DFT results

the gas-phase reaction ScCl2(SMe) → ScCl2 + SMe was studied in PBE0-D3(BJ), where its d(Sc-S) to the leaving ligand in the reactant equals 2.347 Å, its summed Wiberg-Mayer bond order to the departing ligand equals 1.06, its compliance-based force constant of the bond that breaks equals 195 N/m, its QTAIM charge of the leaving ligand in the reactant equals -0.56 e and its vertical bond dissociation energy, electronic energy only equals 363 kJ mol⁻¹.